{"formula": "methylated amorphous SiO2 with 2.8 × 10¹⁴ Si-CH3/cm² and 1.4 × 10¹⁴ OH/cm² (SiOCH model)", "case": "reaction O-H* + Ru(tmm)(CO)3 → O-Ru(CO)3(tmm·H)* (Ru(tmm)(CO)3 = tricarbonyl(trimethylenemethane)ruthenium) at a full inhibitor layer of butyltrihydroxysilane (bound by Si(nBu)(OH)3 → SiC4H11O3* + H*; 2.8 per nm²), less one molecule per cell,, in-plane cell area 1.45 nm², pressure of the gas 10 Pa", "xc": "transition-state theory on optB88-vdW//r²SCAN+rVV10", "remark": "not checked against measurements; a higher saddle may lie on the way; a surface atom is drawn up, over an unknown barrier; an unconfirmed saddle; one patch of a glass that a learned potential made; the product can fall back, so it assumes a further step that takes 1 s; the slab may have a lower form; with estimated vibrations", "log10 of net reaction events per site per second at 150 °C, disregarding competing reactions": -10.2, "log10 of net reaction events per site per second at 250 °C, disregarding competing reactions": -10.6, "log10 of net reaction events per site per second at 350 °C, disregarding competing reactions": -11.1}
{"formula": "a-HfO2 with an OH site density of 6.7 sites/nm²", "case": "reaction O-[C4H12NSi]* + Ru(EtCp)2 → O-Ru(EtCp)* + [C4H12NSi]EtCp (Ru(EtCp)2 = bis(ethylcyclopentadienyl)ruthenium) at a full inhibitor layer of bis(dimethylamino)dimethylsilane (bound by SiMe2(NMe2)2 + H* → SiC4H12N* + C2H7N; 1.7 per nm²), in-plane cell area 1.19 nm², pressure of the gas 10 Pa", "xc": "transition-state theory on rev-vdW-DF2//r²SCAN+rVV10", "remark": "not checked against measurements; from a constrained structure, not a true saddle; one patch of a glass that a learned potential made; the final products' energy is unknown; with estimated vibrations", "log10 of net reaction events per site per second at 150 °C, disregarding competing reactions": -55.7, "log10 of net reaction events per site per second at 250 °C, disregarding competing reactions": -45.4, "log10 of net reaction events per site per second at 350 °C, disregarding competing reactions": -38.4}
{"formula": "TiN(100) (clean surface)", "case": "reaction Ru(EtCp)2 → C14H17Ru* + H* (by C-H scission, on the surface's metal atoms; Ru(EtCp)2 = bis(ethylcyclopentadienyl)ruthenium) at a full inhibitor layer of isopropanol (bound by iPrOH → C3H7O* + ½ H2; 5.0 per nm²), less one molecule per cell,, in-plane cell area 1.78 nm², pressure of the gas 10 Pa", "xc": "transition-state theory on r²SCAN+rVV10", "remark": "not checked against measurements; assumes that the H is carried off; with estimated vibrations", "log10 of net reaction events per site per second at 150 °C, disregarding competing reactions": -17.0, "log10 of net reaction events per site per second at 250 °C, disregarding competing reactions": -13.9, "log10 of net reaction events per site per second at 350 °C, disregarding competing reactions": -11.8}
{"formula": "clean (110) surface of tungsten", "case": "reaction C4H7O* + H2O → butanal + OH* at a full inhibitor layer of butanal (bound by butanal → C4H7O* + ½ H2; 4.0 per nm²), in-plane cell area 1.48 nm², pressure of the gas 10 Pa", "xc": "transition-state theory on rev-vdW-DF2//r²SCAN+rVV10", "remark": "r2SCAN+rVV10 missed its lab check on layers' densities and losses; a higher saddle may lie on the way; other bonds change too; the loss may only thin the layer", "log10 of net reaction events per site per second at 150 °C, disregarding competing reactions": -8.9, "log10 of net reaction events per site per second at 250 °C, disregarding competing reactions": -7.1, "log10 of net reaction events per site per second at 350 °C, disregarding competing reactions": -5.9, "log10 of net reaction events per site per second at 450 °C, disregarding competing reactions": -5.0}
{"formula": "a-Al2O3 with an OH site density of 7.2 sites/nm²", "case": "reaction C6H6N* + H* → aniline at a full inhibitor layer of aniline (bound by aniline + OH* → C6H6N* + H2O; 4.5 per nm²), 1.11 nm² periodic slab model", "xc": "transition-state theory on HSE06-D3(BJ)//r²SCAN+rVV10", "remark": "r2SCAN+rVV10 missed its lab check on layers' densities and losses; one patch of a glass that a learned potential made; the loss may only thin the layer; the slab has a lower form", "log10 of net reaction events per site per second at 150 °C, disregarding competing reactions": 0.4, "log10 of net reaction events per site per second at 250 °C, disregarding competing reactions": 3.9, "log10 of net reaction events per site per second at 350 °C, disregarding competing reactions": 6.3, "log10 of net reaction events per site per second at 450 °C, disregarding competing reactions": 8.0}
{"formula": "clean (0001) surface of cobalt", "case": "reaction Hf(NMe2)4 → Hf(NMe2)3* + NMe2* (Hf(NMe2)4 = tetrakis(dimethylamido)hafnium) at a full inhibitor layer of 3-hexyne (bound by hexyne → C6H9* + ½ H2; 3.4 per nm²), less one molecule per cell,, in-plane cell area 1.47 nm², pressure of the gas 10 Pa", "xc": "transition-state theory on optB88-vdW//r²SCAN+rVV10", "remark": "not checked against measurements; from a constrained structure, not a true saddle; the product can fall back, so it assumes a further step that takes 1 s; with estimated vibrations", "log10 of net reaction events per site per second at 150 °C, disregarding competing reactions": -25.5, "log10 of net reaction events per site per second at 250 °C, disregarding competing reactions": -24.2, "log10 of net reaction events per site per second at 350 °C, disregarding competing reactions": -23.3}
{"formula": "a-Si3N4 surface bearing 4.3 NH2 groups and 4.3 NH groups per nm²", "case": "reaction C5HF6O2* + H2 → Hhfac + H* at a full inhibitor layer of hexafluoroacetylacetone (enol) (bound by Hhfac + NH2* → C5HO2F6* + NH3; 1.7 per nm²), in-plane cell area 1.16 nm², pressure of the gas 10 Pa", "xc": "transition-state theory on rev-vdW-DF2//r²SCAN+rVV10", "remark": "r2SCAN+rVV10 missed its lab check on layers' densities and losses; its edge-sharing tetrahedra may be unusually reactive; one patch of a glass that a learned potential made; the slab has a lower form", "log10 of net reaction events per site per second at 150 °C, disregarding competing reactions": -21.2, "log10 of net reaction events per site per second at 250 °C, disregarding competing reactions": -16.8, "log10 of net reaction events per site per second at 350 °C, disregarding competing reactions": -13.8, "log10 of net reaction events per site per second at 450 °C, disregarding competing reactions": -11.6}
{"formula": "Si(100)-(2×1), with one H on each dimer atom", "case": "reaction Si-H* + HfCp2Cl2 → Si-Cl* + HfH(C5H5)2Cl (HfCp2Cl2 = dichlorobis(cyclopentadienyl)hafnium), 1.18 nm² cell, gas at 10 Pa", "xc": "transition-state theory on optB88-vdW//r²SCAN+rVV10", "remark": "r2SCAN+rVV10 missed its lab check on sticking probabilities", "log10 of net reaction events per site per second at 150 °C, disregarding competing reactions": -8.9, "log10 of net reaction events per site per second at 250 °C, disregarding competing reactions": -7.5, "log10 of net reaction events per site per second at 350 °C, disregarding competing reactions": -6.6, "log10 of net reaction events per site per second at 450 °C, disregarding competing reactions": -5.8}